First-principles data

Calculations on Ca2LaGaS5 [Pnma] with PET-MAD, harmonic, on a structure that the potential relaxed and DFT didn't yield a wavenumber of the lowest-lying q = 0 optical phonon computed with an ML potential (negative for an unstable mode) of 38 cm⁻¹, a MLIP highest zone-center phonon frequency without the non-analytical correction of 390 cm⁻¹, a MLIP-predicted frequency of the softest cell-doubling mode (negative for an unstable mode) of 22 cm⁻¹, a most negative phonon frequency (MLIP, 0 if no imaginary modes) of 0 cm⁻¹, a maximum phonon frequency (machine-learning potential) of 390 cm⁻¹ and an average phonon frequency from a machine-learning interatomic potential of 190 cm⁻¹.
With PET-MAD, harmonic, on a structure that the potential relaxed and DFT didn't, we obtain for Sn3SiO5 [C2] a wavenumber of the lowest-lying q = 0 optical phonon computed with an ML potential (negative for an unstable mode) of 9 cm⁻¹, a MLIP highest zone-center phonon frequency without the non-analytical correction of 1156 cm⁻¹, a MLIP-predicted frequency of the softest cell-doubling mode (negative for an unstable mode) of 4 cm⁻¹, a most negative phonon frequency (MLIP, 0 if no imaginary modes) of 0 cm⁻¹, a maximum phonon frequency (machine-learning potential) of 1184 cm⁻¹ and an average phonon frequency from a machine-learning interatomic potential of 342 cm⁻¹.
With PET-OMat, harmonic, on a structure that the potential relaxed and DFT didn't, we obtain for Ca2RuIn [R3m] a wavenumber of the lowest-lying q = 0 optical phonon computed with an ML potential (negative for an unstable mode) of 7 cm⁻¹, a MLIP highest zone-center phonon frequency without the non-analytical correction of 261 cm⁻¹, a MLIP-predicted frequency of the softest cell-doubling mode (negative for an unstable mode) of -24 cm⁻¹, a most negative phonon frequency (MLIP, 0 if no imaginary modes) of -24 cm⁻¹ and a maximum phonon frequency (machine-learning potential) of 261 cm⁻¹.
Calculations on AlRuO3 [P21/c] with PET-OMat, harmonic, on a structure that the potential relaxed and DFT didn't yield a wavenumber of the lowest-lying q = 0 optical phonon computed with an ML potential (negative for an unstable mode) of 40 cm⁻¹, a MLIP highest zone-center phonon frequency without the non-analytical correction of 804 cm⁻¹, a MLIP-predicted frequency of the softest cell-doubling mode (negative for an unstable mode) of -37 cm⁻¹, a most negative phonon frequency (MLIP, 0 if no imaginary modes) of -37 cm⁻¹ and a maximum phonon frequency (machine-learning potential) of 821 cm⁻¹.
With PET-MAD, harmonic, on a structure that the potential relaxed and DFT didn't, we obtain for Sn2OS3 [P2/m] a wavenumber of the lowest-lying q = 0 optical phonon computed with an ML potential (negative for an unstable mode) of -12 cm⁻¹, a MLIP highest zone-center phonon frequency without the non-analytical correction of 751 cm⁻¹, a MLIP-predicted frequency of the softest cell-doubling mode (negative for an unstable mode) of -12 cm⁻¹, a most negative phonon frequency (MLIP, 0 if no imaginary modes) of -12 cm⁻¹ and a maximum phonon frequency (machine-learning potential) of 756 cm⁻¹.
Calculations on Cu2Co3O4 [Pca21] with PET-OMat, harmonic, on a structure that the potential relaxed and DFT didn't yield a wavenumber of the lowest-lying q = 0 optical phonon computed with an ML potential (negative for an unstable mode) of 19 cm⁻¹, a MLIP highest zone-center phonon frequency without the non-analytical correction of 666 cm⁻¹, a MLIP-predicted frequency of the softest cell-doubling mode (negative for an unstable mode) of 10 cm⁻¹, a most negative phonon frequency (MLIP, 0 if no imaginary modes) of 0 cm⁻¹, a maximum phonon frequency (machine-learning potential) of 666 cm⁻¹ and an average phonon frequency from a machine-learning interatomic potential of 279 cm⁻¹.
With PET-MAD, harmonic, on a structure that the potential relaxed and DFT didn't, we obtain for Sr2MgAlN3 [P21/c] a wavenumber of the lowest-lying q = 0 optical phonon computed with an ML potential (negative for an unstable mode) of 73 cm⁻¹, a MLIP highest zone-center phonon frequency without the non-analytical correction of 732 cm⁻¹, a MLIP-predicted frequency of the softest cell-doubling mode (negative for an unstable mode) of 53 cm⁻¹, a most negative phonon frequency (MLIP, 0 if no imaginary modes) of 0 cm⁻¹, a maximum phonon frequency (machine-learning potential) of 773 cm⁻¹ and an average phonon frequency from a machine-learning interatomic potential of 335 cm⁻¹.
Calculations on MgTa2N4 [Fd-3m] with PET-MAD, harmonic, on a structure that the potential relaxed and DFT didn't yield a wavenumber of the lowest-lying q = 0 optical phonon computed with an ML potential (negative for an unstable mode) of -61 cm⁻¹, a MLIP highest zone-center phonon frequency without the non-analytical correction of 752 cm⁻¹, a MLIP-predicted frequency of the softest cell-doubling mode (negative for an unstable mode) of -61 cm⁻¹, a most negative phonon frequency (MLIP, 0 if no imaginary modes) of -61 cm⁻¹ and a maximum phonon frequency (machine-learning potential) of 752 cm⁻¹.
With PET-MAD, harmonic, on a structure that the potential relaxed and DFT didn't, we obtain for Sr3Al5P [Pmmn] a wavenumber of the lowest-lying q = 0 optical phonon computed with an ML potential (negative for an unstable mode) of 20 cm⁻¹, a MLIP highest zone-center phonon frequency without the non-analytical correction of 375 cm⁻¹, a MLIP-predicted frequency of the softest cell-doubling mode (negative for an unstable mode) of 9 cm⁻¹, a most negative phonon frequency (MLIP, 0 if no imaginary modes) of 0 cm⁻¹, a maximum phonon frequency (machine-learning potential) of 380 cm⁻¹ and an average phonon frequency from a machine-learning interatomic potential of 185 cm⁻¹.
Calculations on LaYGa2O6 [C2/c] with PET-MAD, harmonic, on a structure that the potential relaxed and DFT didn't yield a wavenumber of the lowest-lying q = 0 optical phonon computed with an ML potential (negative for an unstable mode) of 51 cm⁻¹, a MLIP highest zone-center phonon frequency without the non-analytical correction of 733 cm⁻¹, a MLIP-predicted frequency of the softest cell-doubling mode (negative for an unstable mode) of 50 cm⁻¹, a most negative phonon frequency (MLIP, 0 if no imaginary modes) of 0 cm⁻¹, a maximum phonon frequency (machine-learning potential) of 763 cm⁻¹ and an average phonon frequency from a machine-learning interatomic potential of 331 cm⁻¹.
Calculations on BiGa2O5 [Pnma] with PET-MAD, harmonic, on a structure that the potential relaxed and DFT didn't yield a wavenumber of the lowest-lying q = 0 optical phonon computed with an ML potential (negative for an unstable mode) of 63 cm⁻¹, a MLIP highest zone-center phonon frequency without the non-analytical correction of 781 cm⁻¹, a MLIP-predicted frequency of the softest cell-doubling mode (negative for an unstable mode) of 39 cm⁻¹, a most negative phonon frequency (MLIP, 0 if no imaginary modes) of 0 cm⁻¹, a maximum phonon frequency (machine-learning potential) of 781 cm⁻¹ and an average phonon frequency from a machine-learning interatomic potential of 345 cm⁻¹.
Calculations on ZrSeF2 [P-1] with PET-MAD, harmonic, on a structure that the potential relaxed and DFT didn't yield a wavenumber of the lowest-lying q = 0 optical phonon computed with an ML potential (negative for an unstable mode) of 20 cm⁻¹, a MLIP highest zone-center phonon frequency without the non-analytical correction of 627 cm⁻¹, a MLIP-predicted frequency of the softest cell-doubling mode (negative for an unstable mode) of 8 cm⁻¹, a most negative phonon frequency (MLIP, 0 if no imaginary modes) of 0 cm⁻¹, a maximum phonon frequency (machine-learning potential) of 645 cm⁻¹ and an average phonon frequency from a machine-learning interatomic potential of 242 cm⁻¹.
Calculations on Ca2TaTe4 [P-1] with PET-MAD, harmonic, on a structure that the potential relaxed and DFT didn't yield a wavenumber of the lowest-lying q = 0 optical phonon computed with an ML potential (negative for an unstable mode) of -38 cm⁻¹, a MLIP highest zone-center phonon frequency without the non-analytical correction of 226 cm⁻¹, a MLIP-predicted frequency of the softest cell-doubling mode (negative for an unstable mode) of -38 cm⁻¹, a most negative phonon frequency (MLIP, 0 if no imaginary modes) of -38 cm⁻¹ and a maximum phonon frequency (machine-learning potential) of 229 cm⁻¹.
Calculations on Bi2O3 [P212121] with a learned potential, harmonic, on a structure that the potential relaxed and DFT didn't yield a wavenumber of the lowest-lying q = 0 optical phonon computed with an ML potential (negative for an unstable mode) of 32 cm⁻¹, a MLIP highest zone-center phonon frequency without the non-analytical correction of 652 cm⁻¹, a MLIP-predicted frequency of the softest cell-doubling mode (negative for an unstable mode) of 10 cm⁻¹, a maximum phonon frequency (machine-learning potential) of 696 cm⁻¹, an average phonon frequency from a machine-learning interatomic potential of 258 cm⁻¹ and a first phononic band gap edge ratio from a machine-learned interatomic potential (upper/lower, 1 when there is no gap) of 1.1.
Calculations on MoCu3 [P3] with PET-MAD, harmonic, on a structure that the potential relaxed and DFT didn't yield a wavenumber of the lowest-lying q = 0 optical phonon computed with an ML potential (negative for an unstable mode) of 11 cm⁻¹, a MLIP highest zone-center phonon frequency without the non-analytical correction of 314 cm⁻¹, a MLIP-predicted frequency of the softest cell-doubling mode (negative for an unstable mode) of 5 cm⁻¹, a most negative phonon frequency (MLIP, 0 if no imaginary modes) of 0 cm⁻¹, a maximum phonon frequency (machine-learning potential) of 315 cm⁻¹ and an average phonon frequency from a machine-learning interatomic potential of 163 cm⁻¹.
With PET-MAD, harmonic, on a structure that the potential relaxed and DFT didn't, we obtain for ZnScO2 [P3m1] a wavenumber of the lowest-lying q = 0 optical phonon computed with an ML potential (negative for an unstable mode) of -34 cm⁻¹, a MLIP highest zone-center phonon frequency without the non-analytical correction of 690 cm⁻¹, a MLIP-predicted frequency of the softest cell-doubling mode (negative for an unstable mode) of -34 cm⁻¹, a most negative phonon frequency (MLIP, 0 if no imaginary modes) of -34 cm⁻¹ and a maximum phonon frequency (machine-learning potential) of 690 cm⁻¹.